DFT results

Hf2AlTiC4 in No. 47 by WC → near-Fermi-level density of states (DOS, window half-width ≈ 0.2 eV) 0.320 states/eV per atom
PbHg4S5 in No. 44, -1% isotropic strain within the (100) plane by LDA → cell volume per atom 25.3 Å³ per atom